First-principles data

With r2SCAN+rVV10, we obtain for the reaction Ru(dmpd)2 → C14H21Ru* + H* (by C-H scission; Ru(dmpd)2 = bis(2,4-dimethylpentadienyl)ruthenium) at a full inhibitor layer of aniline (bound by aniline → C6H6N* + ½ H2; 1.9 per nm²) on clean (0001) facet of Ru (1.57 nm² cell) an interatomic distance between the reacting carbon and hydrogen atoms at the transition state of 1.53 Å, an interatomic distance between the reacting hydrogen and ruthenium atoms at the transition state of 1.67 Å and an interatomic distance between the reacting carbon and ruthenium atoms at the transition state of 2.72 Å.